Computed values

Compound; Space group; Case; Method; Remark; Average Fermi velocity [10⁵ m/s]
HfPtCu2; P4/mmm, #123; -; HSE06; doubtful; 3.805
Cu3Au-type Pt3Cd; -; same cell size and shape as Pt3Ag; HISS; doubtful; 5.282
Mg2PdNi; P4/mmm, #123; -; HISS; doubtful; 7.982
AsCu3; Pm-3m; at 3 GPa; rMS-RPBEl; doubtful; 9.627